Calculated properties

crystal & system & functional & shortest distance from the molecule's Al to the surface's W [Å] & vertical position of the precursor's Al atom relative to the topmost non-hydrogen atom of the unperturbed layer, positive above [Å] & Bader charge of the adsorbate [e] \\
\hline
bare W(110) & trimethylaluminium adsorbed on a full inhibitor layer of bis(dimethylamino)dimethylsilane (bound by SiMe2(NMe2)2 → SiC4H12N* + C2H6N*; 1.3 per nm²), less one molecule per cell,, 1.48 nm² cell & r2SCAN+rVV10 & 2.74 & -1.3 & 0.03 \\